Simulation summary

amorphous InGaZnO4 of low density (5.53 g/cm³), O atom (neighbours Ga at 1.82 Å (which has 4 O), Zn at 1.99 Å (4 O), In at 2.10 Å (5 O)), defect-free, quenched sample 2, 1 eV broadening, energy scale calibrated to ZnO's measured peak
functional: r²SCAN with a full core hole
remark: such values missed their lab check; a learned potential made the glass
photon energy at which the O K-edge absorption cross section first reaches 0.25 Mb: 531.57 eV
E_centroid (O K-edge XAS, 528–548 eV): 538.59 eV
oxygen K-edge absorption peak energy (1st of 4 peaks): 534.0 eV
E_peak (O K-edge XAS, 2nd of 4 peaks): 536.3 eV
O K-edge XANES peak position (peak 3 of 4): 539.3 eV
energy of the 4th of 4 peaks in the oxygen K-edge X-ray absorption spectrum: 545.7 eV